Simulation summary

1. InGaZnO4 (amorphous), O atom (bonded to 2 In and 1 Ga; to 2 In, 1 Ga and 1 Zn without the defect; 2.63 Å from the defect) at an O vacancy (charge 0; the missing O was bonded to 2 Ga and 1 Zn; nearest metals In at 2.1 Å, Zn at 2.1 Å, Ga at 2.2 Å, Ga at 2.9 Å and In at 3.2 Å): HSE06 on r2SCAN geometries (remark: such values missed their lab check; a learned potential made the glass) ¹⁷O quadrupolar coupling constant C_Q 4.36 MHz